DFT results

Task: estimate the rev-vdW-DF2 result for a single Cl-for-Se substitution in a freestanding 2H-WSe$_2$ monolayer strained in plane to ε$_{xx}$ = ε$_{yy}$ = +2% (remark: depends on the cell's size; a carrier spreads over the cell; not checked against measurements).
Answer: formation energy when neutral (from Cl2 gas and solid Se) 1.02 eV

Task: estimate the r²SCAN+rVV10 result for P on S's site in free-standing monolayer 1T-HfS2 (remark: not checked against measurements).
Answer: formation energy when neutral (from black P and α-S) 3.11 eV

Q: What does HSE06 give for As substitutional at the S site of freestanding single-layer 1T-ZrS$_2$ (remark: not checked against measurements)?
A: The formation energy when neutral (from solid As and α-S) is 3.06 eV.

Task: estimate the r²SCAN+rVV10 result for boron interstitial embedded in the layer of an unsupported 2H-MoS$_2$ monolayer (remark: the same atoms are lower as another defect; not checked against measurements).
Answer: formation energy when neutral (from α-B) 3.63 eV

Task: estimate the r²SCAN+rVV10 result for an adatom of O on free-standing monolayer GeS (puckered) (remark: the same atoms are lower as another defect; depends on the cell's size; not checked against measurements).
Answer: formation energy when neutral (from O2 gas) -1.71 eV

Task: estimate the r²SCAN+rVV10 result for Y-for-Se substitution in a freestanding 2H-phase MoSe$_2$ monolayer (remark: a lower bound, as the guest's own compounds aren't counted; not checked against measurements).
Answer: formation energy when neutral (Mo-rich, with Y from hcp Y) 0.29 eV and formation energy when neutral (Se-rich, with Y from hcp Y) 1.31 eV

Q: What does HSE06 give for O adatom on a freestanding h-BN monolayer (remark: not checked against measurements)?
A: The formation energy when neutral (from O2 gas) is 1.34 eV.

Task: estimate the HSE06 result for S_Pd in free-standing monolayer penta-PdS$_2$ (remark: a hybrid suits the metal reservoir poorly; not checked against measurements).
Answer: formation energy when neutral (from α-S and fcc Pd) 2.63 eV, formation energy when neutral (S-rich) 1.34 eV and formation energy when neutral (Pd-rich) 3.27 eV

Q: What does HSE06 give for Re-for-Mo substitution in a freestanding 2H-phase MoTe$_2$ monolayer (remark: a hybrid suits the metal reservoir poorly; not checked against measurements)?
A: The formation energy when neutral (from hcp Re and bcc Mo) is 1.36 eV.

Task: estimate the rev-vdW-DF2 result for C adatom on free-standing phosphorene (remark: the same atoms are lower as another defect; not checked against measurements).
Answer: formation energy when neutral (from graphite) 2.96 eV

Q: What does rev-vdW-DF2 give for Sb on Se's site in free-standing monolayer 1T-PtSe2 (remark: a lower bound, as the guest's own compounds aren't counted; not checked against measurements)?
A: The formation energy when neutral (Pt-rich, with Sb from solid Sb) is 0.52 eV and the formation energy when neutral (Se-rich, with Sb from solid Sb) is 0.96 eV.

Q: What does rev-vdW-DF2 give for Sn-substitutional Ge in freestanding ML SnO (remark: not checked against measurements)?
A: The formation energy when neutral (from diamond-structure Ge and α-Sn) is 0.38 eV.

Task: estimate the HSE06 result for Sn on Se's site in free-standing monolayer InSe (remark: a lower bound, as the guest's own compounds aren't counted; not checked against measurements).
Answer: formation energy when neutral (In-rich, with Sn from α-Sn) 1.47 eV and formation energy when neutral (Se-rich, with Sn from α-Sn) 2.76 eV

Task: estimate the HSE06 result for Bi on S's site in free-standing monolayer 2H-WS2 (remark: not checked against measurements).
Answer: formation energy when neutral (from solid Bi and α-S) 3.05 eV

Q: What does HSE06 give for an adatom of O on free-standing monolayer SnS (puckered) (remark: not checked against measurements)?
A: The formation energy when neutral (from O2 gas) is -0.98 eV.

Task: estimate the r²SCAN+rVV10 result for the S adatom adsorbed above the outer Se atomic plane of free-standing monolayer Janus 2H-WSSe (remark: the same atoms are lower as another defect; not checked against measurements).
Answer: formation energy when neutral (from α-S) 1.47 eV

Task: estimate the rev-vdW-DF2 result for Ga on Te's site in free-standing monolayer GaTe (remark: not checked against measurements).
Answer: formation energy when neutral (from solid Ga and solid Te) 2.09 eV, formation energy when neutral (Ga-rich) 1.51 eV and formation energy when neutral (Te-rich) 2.66 eV

Q: What does HSE06 give for Ge on Ga's site in free-standing monolayer GaSe (remark: not checked against measurements)?
A: The formation energy when neutral (from diamond-structure Ge and solid Ga) is 2.04 eV.

Q: What does r²SCAN+rVV10 give for an adatom of H on the Se face on free-standing monolayer MoSSe (Janus 2H) (remark: the same atoms are lower as another defect; not checked against measurements)?
A: The formation energy when neutral (from H2 gas) is 1.77 eV.

Q: What does HSE06 give for O_Se substitutional impurity in free-standing monolayer SnSe with a puckered honeycomb lattice (remark: a lower bound, as the guest's own compounds aren't counted; not checked against measurements)?
A: The formation energy when neutral (Sn-rich, with O from O2 gas) is -1.78 eV and the formation energy when neutral (Se-rich, with O from O2 gas) is -0.99 eV.